First-principles data

According to GGA-PBEsol, Br3CsK2 (space group Immm, #71) (external pressure of 4 GPa) has a wavenumber of the lowest-lying optical phonon at the Brillouin zone centre (negative if imaginary) of 29.57 cm^-1, an average high-frequency dielectric constant of 2.922 and a static refractive index n(0) averaged over directions of 1.709.
According to GGA-PBEsol, S3Se5Sn4 (space group Cm, #8) has a formation energy from the elements of -0.38 eV atom⁻¹.